Within r²SCAN, the 193Ir nuclear gamma resonance (NGR) spectrum of Zr2FeIr (P4/mmm, #123) is found to have an Ir quadrupole splitting of -1.57 mm/s, an electric field gradient Vzz at Ir of -10.2 ×10²¹ V/m² and an iridium electric field gradient (EFG) asymmetry parameter of 0.00.